When an O atom (bonded to 1 Zn at 1.93 Å and 3 In at 2.15 to 2.21 Å; 2.5 Å from the defect's centre; 3.1 Å into the amorphous InGaZnO4 from the interface) at an O vacancy with added NH (charge 0; 1.2 Å into the amorphous InGaZnO4 from the interface) in a stack of amorphous Al2O3 on amorphous InGaZnO4 is calculated with r2SCAN ΔSCF on HSE06 geometries (remark: atoms' shifts narrowly missed their lab check; one small model of the interface), the ΔBE(O 1s) vs. the interior mean of defect-free amorphous InGaZnO4 is -0.36 eV.
We ran HSE06 ΔSCF on r2SCAN geometries on an O atom (neighbours In at 2.17 Å (which has 6 O), In at 2.20 Å (6 O), In at 2.35 Å (6 O), In at 2.36 Å (5 O); 3.47 Å from the defect) at an O vacancy holding one H (charge -1; as H on metal; the missing O was bonded to 4 In; nearest metals In at 1.8 Å, In at 2.0 Å, In at 2.6 Å, In at 2.8 Å and In at 3.4 Å) in a-InGaZnO (In:Ga:Zn = 4:1:1) (remark: not checked against measurements; a learned potential made the glass; it may ionize in a larger cell; metals trap two of the electrons, and in HSE06 such forms are almost never as stable as charge +1; without the cell's charged background, about 0.2 eV higher per unit of positive charge) and found that its XPS chemical shift ΔEb of the O 1s level relative to its mean in the defect-free film is -0.38 eV.
When an O atom (bonded to 2 Hf at 1.93 to 1.95 Å with an angle of 149°; 5.7 Å from the defect's centre; 4.8 Å into the amorphous HfO2 from the interface) at an O vacancy (charge 0; 1.7 Å into the amorphous HfO2 from the interface) in a stack of a-HfO2/a-Al2O3 stack is calculated with HSE06 ΔSCF (remark: atoms' shifts narrowly missed their lab check; one small model of the interface), the O 1s binding energy shift with respect to the same atom without the defect is 0.16 eV.
When an O atom (neighbours Ga at 1.80 Å (which has 4 O), Ga at 1.85 Å (4 O), Zn at 2.06 Å (4 O); 3.22 Å from the defect) at an O vacancy (charge +2; the missing O was bonded to 2 Ga and 1 Zn; nearest metals Ga at 1.8 Å, Zn at 2.0 Å, Ga at 2.7 Å, Zn at 3.0 Å and Zn at 3.5 Å) in a-InGaZnO (In:Ga:Zn = 1:3:6) is calculated with r2SCAN ΔSCF (remark: not checked against measurements; a learned potential made the glass; includes a lasting rearrangement of the glass; without the cell's charged background, about 0.2 eV higher per unit of positive charge), the XPS chemical shift ΔEb of the O 1s level relative to its mean in the defect-free film is 0.05 eV.